DFT results

r²SCAN predicts that Sr2ZnAl (P21/m) has a calculated band gap of 0.0 eV.
HSE06 predicts that C6ON2S4F (Cmc21) has a calculated band gap of 0.1 eV.
r²SCAN gives copper(I) antimonide (Fm-3m) a calculated band gap of 0.0 eV.
r²SCAN predicts that SrPmAgS3 (P21/m) (remark: 4f levels left out) has a calculated band gap of 1.4 eV.
HSE06 gives Ni4GeSi3 (P21/m) a calculated band gap of 0.0 eV.
r²SCAN predicts that TaNb8 (I4/mmm) has a calculated band gap of 0.0 eV.
HSE06 gives CsC2N7O6 (P-1) a calculated band gap of 3.9 eV.
r²SCAN predicts that EuZnGeS4 (Fddd) has a calculated band gap of 0.0 eV. As measured, EuZnGeS4 (orthorhombic, Fdd2) has a band gap of 2.26 eV (single crystal).
r2SCAN+U predicts that PbNiPuO6 (P-31c) has a calculated band gap of 0.0 eV.
HSE06 predicts that Li6HgI8 (Fm-3m) has a calculated band gap of 1.9 eV.
HSE06 predicts that Cs2H2SiP4O14 (P-1) has a calculated band gap of 7.1 eV.
r2SCAN+rVV10 predicts that C4H7N3O3 (P21/c) has a calculated band gap of 4.1 eV.